First-principles data

IrCdTlH6 [P312] | DFT-r2SCAN | size of the H NMR quadrupolar coupling CQ: 0.087 MHz | highest H NQR frequency: 0.069 MHz
MgIn2IrO6 [R3] | DFT-r2SCAN | C15: -11.3 GPa
LiPt2CdH [P4/mmm] | DFT-r2SCAN | density of states at the Fermi level with spin-orbit coupling: 0.20 per eV per atom
KTlCoCl4 [P2_1/m] | r²SCAN+U+rVV10 | cell volume per atom: 27.7 Å^3/atom
AcPaMo2O8 [I-4] | r²SCAN+U | electron mass m* in the basal (ab) plane: 4.7 m_e | me* along c: 8.6 m_e
ScMg5 [P4/mmm] | DFT-r2SCAN | shortest Mg–Mg distance: 3.09 Å | closest Sc–Mg contact distance: 3.16 Å
Y5Ni2Al [I4/mcm] | DFT-r2SCAN | mean Y Bader volume: 19.5 Å^3 | mean Ni Bader volume: 27.2 Å^3 | mean Al Bader volume: 40.6 Å^3
VMn4Ru [C2] | DFT-r2SCAN | V 3d orbital occupancy per atom: 3.9 | V 3d-band center vs. EF (occupied states): -1.63 eV | Mn 3d orbital occupancy per atom: 5.7 | Mn 3d-band center vs. EF (occupied states): -3.13 eV | Ru 4d orbital occupancy per atom: 7.5 | Ru 4d-band center vs. EF (occupied states): -2.34 eV
SrCaPbCl6 [P4_2nm] | r²SCAN+rVV10 | mean Bader charge on strontium atoms: 1.64 e | mean Bader charge on calcium atoms: 1.61 e | mean Bader charge on lead atoms: 1.37 e | mean Bader charge on chlorine atoms: -0.77 e
GdPSe3S [P-1] | r²SCAN+rVV10 | closest P–S contact distance: 2.07 Å | closest P–Se contact distance: 2.16 Å | closest Gd–S contact distance: 2.84 Å
MgPd3P [P2_1/c] | DFT-r2SCAN | plasma frequency: 2.74 eV | root-mean-square Fermi velocity: 3.20 ×10⁵ m/s | resistivity–mean free path product (ρλ): 22.5 ×10⁻¹⁶ Ω m² | minimum plasma frequency: 2.26 eV | largest principal plasma frequency: 3.19 eV | ρ × λ (best axis): 17.0 ×10⁻¹⁶ Ω m²
Sc4CoCu2Zn [R-3m] | DFT-r2SCAN | calculated energy gap: 0.00 eV
SmB6O8[B(OH)3](OH)5 [P-1] | r²SCAN+rVV10 | electron m* at 9° relative to [1−10]: 3.5 m_e | electron m* at 30° relative to [110]: 5.1 m_e | electron m* at 14° relative to [11−1]: 8.0 m_e
C22H12F8N6NiO2 [P-1] | r²SCAN+rVV10 | mean Ni Bader volume: 11.5 Å^3 | mean C Bader volume: 7.8 Å^3 | mean O Bader volume: 16.5 Å^3 | mean N Bader volume: 13.8 Å^3 | mean H Bader volume: 6.0 Å^3 | mean F Bader volume: 14.8 Å^3
HgInUCl6 [P-31c] | r²SCAN+rVV10 | effective mass of electrons: 23.00 m_e
Y2In3PaTe6 [C2/m] | r²SCAN+rVV10 | principal component of the electric field gradient at the yttrium site: -0.64 ×10²¹ V/m² | quadrupole asymmetry parameter for yttrium: 0.17